Calculated properties

AlN (space group F4̄3m, cubic), under (111)[1̄1̄2] shear, all other stress components relaxed
functional: r2SCAN meta-GGA
remark: past the first instability in r2SCAN
separation of the aluminum–nitrogen neighbours most extended by the load when sheared to 42% strain: 2.052 Å